Calculated properties

BaPtAl (P4/nmm) | r²SCAN+rVV10 | spectral width of the indefinite-permittivity range: 0.07 eV | average imaginary part of the interband relative permittivity (800–2500 nm): 23
Zr3RhCu2 (Cmmm) | r2SCAN | spectral width of the indefinite-permittivity range: 0.00 eV | average imaginary part of the interband relative permittivity (800–2500 nm): 49
Al3Ga8 (C2/m, No. 12) | r2SCAN | spectral width of the indefinite-permittivity range: 0.00 eV | average imaginary part of the interband relative permittivity (800–2500 nm): 93
In2AuPtSr (P4/nmm, No. 129) | r2SCAN | spectral width of the indefinite-permittivity range: 0.00 eV | average imaginary part of the interband relative permittivity (800–2500 nm): 39
Ga4ZnAg3Ca2 (P-4m2, No. 115) | r2SCAN | spectral width of the indefinite-permittivity range: 0.00 eV | average imaginary part of the interband relative permittivity (800–2500 nm): 30
Ni2AsSe3 (P-3m1, No. 164) | r²SCAN+rVV10 | spectral width of the indefinite-permittivity range: 0.00 eV | average imaginary part of the interband relative permittivity (800–2500 nm): 45
TiPd5In4 (P4/mmm) | r2SCAN | spectral width of the indefinite-permittivity range: 0.00 eV | average imaginary part of the interband relative permittivity (800–2500 nm): 41
Sn4In2Mg3 (C2/m, No. 12) | r2SCAN | spectral width of the indefinite-permittivity range: 0.00 eV | average imaginary part of the interband relative permittivity (800–2500 nm): 92
ZnAu2Mg2 (Immm, No. 71) | r2SCAN | spectral width of the indefinite-permittivity range: 0.00 eV | average imaginary part of the interband relative permittivity (800–2500 nm): 24
HfTiN2 (P4/mmm) | r2SCAN | spectral width of the indefinite-permittivity range: 0.00 eV | average imaginary part of the interband relative permittivity (800–2500 nm): 4.2
AuCu4Pt (Immm, No. 71) | r2SCAN | spectral width of the indefinite-permittivity range: 0.00 eV | average imaginary part of the interband relative permittivity (800–2500 nm): 23
Sr2Pt2In3Sn (Cm) | r2SCAN | spectral width of the indefinite-permittivity range: 0.00 eV | average imaginary part of the interband relative permittivity (800–2500 nm): 31
SnNi2Ca2 (C2/c, No. 15) | r2SCAN | spectral width of the indefinite-permittivity range: 0.00 eV | average imaginary part of the interband relative permittivity (800–2500 nm): 29
Sr2RhIr3Sn4 (P-4m2) | r2SCAN | spectral width of the indefinite-permittivity range: 0.00 eV | average imaginary part of the interband relative permittivity (800–2500 nm): 42
AlInMg2 (R-3m, No. 166) | r2SCAN | spectral width of the indefinite-permittivity range: 0.00 eV | average imaginary part of the interband relative permittivity (800–2500 nm): 39
Zn11IrCa (C2/m, No. 12) | r2SCAN | spectral width of the indefinite-permittivity range: 0.00 eV | average imaginary part of the interband relative permittivity (800–2500 nm): 56